According to MACE-MPA-0 (machine-learned potential), Cu₂InAlSe₄ (space group P-3m1, no. 164) has a volume of 24.8 Å³ per atom.
According to SevenNet-0 (machine-learned potential), Ti₃Nb₃Bi₂ (space group R32, no. 155) has a volume of 19.1 Å³ per atom.